* ordered In0.5Ga0.5Sb [P3m1, #156], +2% biaxial strain in the (0001) plane, other dimensions held: DFT-PBEsol lowest optical phonon at the zone centre (negative if imaginary) 32.25 cm⁻¹
* HfO4W [Pc, #7]: PET-OMAD-S (machine-learned potential) lowest optical phonon at the zone centre (negative if imaginary) 125.5 cm⁻¹